free pair of neutral boron and cobalt atoms, lowest electronic state found, relative to the separated-atom limit
functional: scalar-relativistic LDA
remark: not checked against measurements
interaction energy (0.35 Å apart): 765.6 eV
interaction energy (0.4 Å apart): 544.8 eV
interaction energy (0.45 Å apart): 396.8 eV
interaction energy (0.5 Å apart): 290.7 eV
interaction energy (0.6 Å apart): 154.9 eV
interaction energy (0.7 Å apart): 81.74 eV